Calculated properties

MgHgZn2S4 [Cm]
functional: DFT-r2SCAN
bulk modulus: 66 GPa

PdAu<sub>3</sub>Sn<sub>6</sub> [P2<sub>1</sub>/c]
functional: DFT-PBEsol
bulk modulus: 78 GPa

Fe<sub>2</sub>Pt<sub>2</sub>Ni<sub>3</sub> [C2/m]
functional: EAM (force field)
bulk modulus: 192 GPa

Cu<sub>5</sub>Zn<sub>2</sub>Al [I4/mmm]
functional: DFT-PBEsol
bulk modulus: 144 GPa

ordered Zr<sub>1.75</sub>Ti<sub>0.25</sub>O [P3m1]
functional: SevenNet-l3i5 (machine-learned potential)
remark: doubtful: it relaxed to a cell whose proportions differ from the given one's by over 8%
bulk modulus: 174 GPa

Nb<sub>4</sub>MnFe<sub>5</sub>Al<sub>2</sub> [Amm2]
functional: DFT-PBEsol
bulk modulus: 211 GPa

MnFeNi<sub>5</sub>Ga [Amm2]
functional: DFT-PBEsol
bulk modulus: 187 GPa

MoNiAs [P-62m]
functional: PET-OMat-S (machine-learned potential)
bulk modulus: 194 GPa

CaInGaF<sub>6</sub> [P312]
functional: DFT-PBEsol
bulk modulus: 33 GPa

cubic Pt<sub>3</sub>Al
functional: PET-OMat-S (machine-learned potential)
bulk modulus: 217 GPa

Hg2Mg3ZnSSe5 [Cm]
functional: PET-OMAD-S (machine-learned potential)
bulk modulus: 50 GPa

WRu<sub>5</sub>Si<sub>4</sub> [P4/mmm]
functional: DFT-PBEsol
bulk modulus: 290 GPa

BaCoAuP [P4/nmm]
functional: SevenNet-l3i5 (machine-learned potential)
bulk modulus: 62 GPa

CrWMn2Rh12 [I4/mmm]
functional: PET-OMat-S (machine-learned potential)
bulk modulus: 226 GPa

Sr<sub>2</sub>SbBr [I4<sub>1</sub>/amd]
functional: DFT-PBEsol
bulk modulus: 28 GPa

In<sub>3</sub>NPSb [Cm]
functional: DFT-r2SCAN
bulk modulus: 63 GPa

WCoPt [Imm2]
functional: PET-OMat-S (machine-learned potential)
bulk modulus: 257 GPa

Nb<sub>2</sub>CuAl<sub>3</sub> [P6<sub>3</sub>/mmc]
functional: PET-OMat-S (machine-learned potential)
bulk modulus: 142 GPa

Mg<sub>4</sub>Pt<sub>2</sub>GaGe [P-6m2]
functional: SevenNet-0 (machine-learned potential)
bulk modulus: 92 GPa

V3Ru3Ga2 [R3m]
functional: PET-OMAD-S (machine-learned potential)
bulk modulus: 223 GPa

Ti5In [Cmmm]
functional: DFT-PBEsol
bulk modulus: 116 GPa

Ti<sub>2</sub>TaAlC<sub>2</sub> [P-3m1]
functional: HSEsol
bulk modulus: 203 GPa

Na<sub>2</sub>CdCl<sub>4</sub> [Cmmm]
functional: PET-OMAD-S (machine-learned potential)
bulk modulus: 18 GPa

Pd<sub>8</sub>AgGa<sub>2</sub> [C2/m]
functional: DFT-PBEsol
bulk modulus: 177 GPa

Zn<sub>4</sub>CdS<sub>4</sub>Se [I-4]
functional: SevenNet-0+D3(BJ) (machine-learned potential)
bulk modulus: 70 GPa

Co<sub>21</sub>NiPt<sub>2</sub> [Immm]
functional: EAM (force field)
bulk modulus: 179 GPa

MoCu<sub>3</sub>RuNi<sub>3</sub> [Pmm2]
functional: DFT-PBEsol
bulk modulus: 223 GPa

ZrCo<sub>2</sub>Ni<sub>4</sub> [I4/mmm]
functional: EAM (force field)
bulk modulus: 164 GPa

Sn5SiGe4 [Cm]
functional: SevenNet-0 (machine-learned potential)
bulk modulus: 44 GPa

In<sub>3</sub>GaBP<sub>2</sub>As<sub>3</sub> [C2]
functional: MACE-MPA-0 (machine-learned potential)
bulk modulus: 64 GPa

Ti2Pd5 [C2/c]
functional: DFT-PBEsol
bulk modulus: 187 GPa

Sc<sub>3</sub>RhNi<sub>2</sub>SiGe<sub>2</sub> [Amm2]
functional: PET-OMat-S (machine-learned potential)
bulk modulus: 129 GPa